Compound & Space group & Case & Functional & Remark & Formation energy ΔE$_f$ with the Fermi level at the center of the bandgap [eV] \\
\hline
AlMgSe$_4$Y & Imma & Li dopant on a Mg site (LiMg), at the defect's most favorable μ limit & r²SCAN+rVV10 with HSE06 band edges & further charges may be stable & 0.86 \\